Calculated properties

* amorphous Y2Si2O7, reaction Si-O + HF → Si-F + H-O of one molecule with one Si-O bond, at one 1.57 Å bond picked for a low transition state, with the attacked Si bonded to 4 O, and the leaving O to 1 Si and 2 Y at angles of 125° and 140° to the bond: PBE0-D3(BJ) on r2SCAN+rVV10 geometries (remark: a learned potential made the glass) computed Eg (Γ point, unreacted cell without the molecule) 6.71 eV, computed Eg(Γ) of the cell in the reactant complex 6.66 eV
* amorphous GeSe2, reaction Ge-Se + H2S → Ge-SH + H-Se of one molecule with one Ge-Se bond, at one 2.39 Å bond picked as typical, with the attacked Ge bonded to 4 Se, and the leaving Se to 1 Se and 1 Ge at an angle of 102° to the bond: PBE0-D3(BJ) on r2SCAN+rVV10 geometries (remark: a learned potential made the glass) computed Eg (Γ point, unreacted cell without the molecule) 2.39 eV, computed Eg(Γ) of the cell in the reactant complex 2.36 eV, computed zone-center band gap of the reacted supercell 2.44 eV
* TeO2 with an amorphous structure, reaction Te-O + HF → Te-F + H-O of one molecule with one Te-O bond, one site chosen for a low-lying TS, d(Te–O) = 2.22 Å, ∠Te–O–Te = 132°, 4 O on the attacked Te, 2 Te on the leaving O: r2SCAN+rVV10 (remark: a learned potential made the glass) computed Eg (Γ point, unreacted cell without the molecule) 3.00 eV
* MgSiO3 with an amorphous structure, reaction Mg-O + H2 → Mg-H + H-O of one molecule with one Mg-O bond, at one 1.91 Å bond chosen for a low-lying TS, where the attacked Mg has 5 O neighbors and the leaving O has 1 Si and 2 Mg, at 88° and 170° to the bond: r2SCAN+rVV10 (remark: a learned potential made the glass; the attacked bond doesn't fully break) computed Eg (Γ point, TS) 3.89 eV, computed zone-center band gap of the reacted supercell 4.09 eV
* a-SiCN:H with 21 at.% H (modeled as Si46N32C26H28), reaction Si-N + HCl → Si-Cl + H-N of one molecule with one Si-N bond, for one typical Si–N bond of length 1.73 Å, Si bound to 2 N and 2 C, departing N bound to 3 Si, Si–N–Si angles of 121° and 122° to this bond: r2SCAN+rVV10 (remark: the glass is a bond-switching model; this glass's gap and easiest reactions may be those of defects) computed Eg (Γ point, unreacted cell without the molecule) 3.15 eV, computed Eg(Γ) of the cell in the reactant complex 3.12 eV
* amorphous La2O3, reaction La-O + H2 → La-H + H-O of one molecule with one La-O bond, at one 2.39 Å bond picked for a low transition state and for a low product, with the attacked La bonded to 6 O, and the leaving O to 3 La at angles of 105° and 106° to the bond: PBE0-D3(BJ) on r2SCAN+rVV10 geometries (remark: a learned potential made the glass; the attacked bond doesn't fully break) computed Eg (Γ point, TS) 5.69 eV, computed zone-center band gap of the reacted supercell 5.65 eV
* TiSi2O6 with an amorphous structure, reaction Ti-O + NH3 → Ti-NH2 + H-O of one molecule with one Ti-O bond, representative scissile bond of 1.79 Å, attacked Ti center 5-fold coordinated by O, departing O 2-fold by Ti with a bond angle of 120°: PBE0-D3(BJ) on r2SCAN+rVV10 geometries (remark: a learned potential made the glass) computed Eg (Γ point, unreacted cell without the molecule) 5.93 eV, computed Eg(Γ) of the cell in the reactant complex 5.55 eV
* InGaZnO4 with an amorphous structure, reaction In-O + HCl → In-Cl + H-O of one molecule with one In-O bond, one 2.09 Å target bond screened for a low TS and a low product, attacked In coordinated by 5 O, leaving O coordinated by 1 Zn and 2 In at 93° and 132° to the bond: PBE0-D3(BJ) on r2SCAN+rVV10 geometries (remark: a learned potential made the glass; the molecule falls apart with no barrier) computed zone-center band gap of the reacted supercell 3.35 eV